Simulation summary

With transition-state theory on rev-vdW-DF2//r2SCAN+rVV10 (no better than guessing on published processes), we obtain for the initial uptake of (ethylcyclopentadienyl)(pyrrolyl)ruthenium with no inhibitor on clean Ru(0001) slab versus a β-Si3N4(0001) slab with mixed termination (6.0 OH + 6.0 NH per nm²) (p_precursor = 10 Pa) (remark: this method missed its lab check on sticking probabilities; first steps on ideal surfaces, not a film's selectivity; the slab has a lower form; this approach missed its lab check on selectivity; uptake on Ru(0001) may be too high) a log10(rate on Ru(0001) / rate on hydroxylated Si3N4) at 150 °C of 11.0, a log10(rate on Ru(0001) / rate on hydroxylated Si3N4) at 250 °C of 8.9 and a log10(rate on Ru(0001) / rate on hydroxylated Si3N4) at 350 °C of 7.7.